## α-cristobalite SiO2(101) slab terminated by 4.9 single Si–OH groups per nm² of surface, etch step (*NH)2(*O)SiF + HF(g) + H2O(g) → (*NH)2SiF2 + *OH + H2O(g) (HF breaking the Si-O back bond, with H2O as the proton's relay; NH in place of two of the site's O neighbours), 1.63 nm² cell
transition-state theory on rev-vdW-DF2//r2SCAN+rVV10 results
remark: r2SCAN+rVV10 missed its lab check on barriers; a lower path may exist
log10 of the rate constant in s⁻¹ for reaction from the adsorbed state at 25 °C: -20.6
log10 of the rate constant in s⁻¹ for reaction from the adsorbed state at 250 °C: -7.1
log10 of the rate constant in s⁻¹ for reaction from the adsorbed state at 600 °C: 0.1

## Si(111), with one H on each top Si atom, etch step (*Si)2SiBr2 → the surface without it + SiBr2(g) (SiBr2 leaving; once the site has reacted with 1 HBr), 1.15 nm² cell
transition-state theory on RPBE//r2SCAN+rVV10 results
remark: r2SCAN+rVV10 missed its lab check on barriers; the saddle may be that of another motion
log (base 10) of the elementary rate constant for barrier crossing, in 1/s, at a temperature of 25 °C: -14.7
log (base 10) of the elementary rate constant for barrier crossing, in 1/s, at a temperature of 250 °C: -2.1
log (base 10) of the elementary rate constant for barrier crossing, in 1/s, at a temperature of 600 °C: 4.7

## β-Si3N4(0001), surface coverage 6.0 NH2 nm⁻² and 6.0 NH nm⁻², reaction N-H* + HfI4 → N-HfI3* + HI (first ligand exchange), 1.50 nm² cell
transition-state theory on rev-vdW-DF2//r2SCAN+rVV10 results
remark: r2SCAN+rVV10 missed its lab check on barriers; a lower path may exist; the products lie above the transition state
log10 of the rate constant in s⁻¹ from the adsorbed state at 100 °C: 6.3
log10 of the rate constant in s⁻¹ from the adsorbed state at 200 °C: 7.6
log10 of the rate constant in s⁻¹ from the adsorbed state at 300 °C: 8.4

## H-terminated Ge(100)-(2×1) with one H per dimer atom, reaction Ge-H* + SiCl4 → Ge-Cl* + SiHCl3 (ligand's swap with surface hydrogen), 1.28 nm² cell
transition-state theory on ωB97M-V//r2SCAN+rVV10 with a CCSD(T) cluster correction results
remark: not checked against measurements
log10 of the rate constant in s⁻¹ from the adsorbed state at 300 °C: -3.3
log10 of the rate constant in s⁻¹ from the adsorbed state at 400 °C: -1.0

## otherwise adsorbate-free GaSb(110) surface, reaction PH2* → PH* + H* (decomposition of an adsorbed fragment; the group's H moves to a surface Sb atom that is three or more bonds from its site, and its P atom bonds to a surface Ga atom that is two bonds from its site) at two bonded surface atoms (Ga-PH2 and Sb-H), 1.58 nm² cell
transition-state theory on RPBE//r2SCAN+rVV10 results
remark: r2SCAN+rVV10 missed its lab check on barriers; the surface rearranged as it relaxed
log10 of k in 1/s for the activated step at a temperature of 400 °C: -0.5
log10 of k in 1/s for the activated step at a temperature of 550 °C: 1.8
log10 of k in 1/s for the activated step at a temperature of 700 °C: 3.4

## hydroxylated α-Al2O3(0001), with 15.3 bridging OH per nm², reaction O-H* + Si(OMe)4 → O-Si(OMe)3* + MeOH (first ligand exchange), 1.37 nm² cell
transition-state theory on r2SCAN+rVV10 results
remark: this method missed its lab check on barriers
log10 of the rate constant (s⁻¹) for reaction from the adsorbed state at 100 °C: 4.1
log10 of the rate constant (s⁻¹) for reaction from the adsorbed state at 200 °C: 5.8
log10 of the rate constant (s⁻¹) for reaction from the adsorbed state at 300 °C: 7.0
log10 of the rate constant (s⁻¹) for reaction from the adsorbed state at 400 °C: 7.8

## bare InP(110) surface, reaction MeOH → OMe* + H* (dissociative adsorption), 1.47 nm² cell
transition-state theory on ωB97M-V//r2SCAN+rVV10 results
remark: r2SCAN+rVV10 missed its lab check on barriers
log10 of the rate constant in s⁻¹ from the adsorbed state at 400 °C: 1.4

## otherwise H-covered Si(110), reaction SnH3* + H* → SnH2* + H2(g) (elimination from an adsorbed fragment; the group's H leaves with the other site's H) at two bonded surface atoms (Ge-SnH3 and Ge-H), 1.25 nm² cell
transition-state theory on HSE06-D3(BJ)//r2SCAN+rVV10 with a CCSD(T) cluster correction results
remark: not checked against measurements
decimal log of the per-second rate constant for surmounting the reaction barrier at 400 °C: -0.5
decimal log of the per-second rate constant for surmounting the reaction barrier at 600 °C: 2.6
decimal log of the per-second rate constant for surmounting the reaction barrier at 800 °C: 4.6
decimal log of the per-second rate constant for surmounting the reaction barrier at 1000 °C: 6.0

## clean Al(111), reaction AlHMe2 → AlMe2* + H* (dissociative adsorption), 1.10 nm² cell
transition-state theory on r2SCAN+rVV10 results
remark: this method missed its lab check on barriers
log10 of the rate constant in s⁻¹ from the adsorbed state at 100 °C: 5.2
log10 of the rate constant in s⁻¹ from the adsorbed state at 200 °C: 7.1
log10 of the rate constant in s⁻¹ from the adsorbed state at 300 °C: 8.3
log10 of the rate constant in s⁻¹ from the adsorbed state at 400 °C: 9.1